Computed values

At the r2SCAN molecular dynamics level, the recoil ejection of Hf from the surface of hydroxylated monoclinic HfO2(-111), with 2.3 terminal OH and 2.3 bridging OH per nm², then modified (OH replaced by Cl: 3.1 per nm²) (kick along the outward normal to the Hf atom, which has 5 Hf-O and 2 Hf-Cl bonds to the surface and lies 1.83 Å below the highest atom, 1.31 nm² cell at 0 K, one trajectory after a recoil of 20.13 eV) shows an ejection angle from the surface normal as the HfCl2O clears the surface of 44 °, a lateral kinetic energy of HfCl2O as it clears the surface of 0.87 eV, a rovibrational kinetic energy of HfCl2O as it clears the surface of 2.46 eV, an E_kin of the slab at the instant the ejected HfCl2O clears the surface of 2.68 eV and a Δr_max of the slab atoms as the ejected HfCl2O comes clear of 0.81 Å.